- oxygen interstitial in melt-quenched amorphous InGaZnO4 (270 K/ps), average over sites: DD-PBE0 (remark: a learned potential made the glass; not checked against measurements, and a related check on crystals missed) transition level ε(2-/0) measured down from the CBM 1.46 eV, transition level ε(2-/0) measured from the VBM 1.99 eV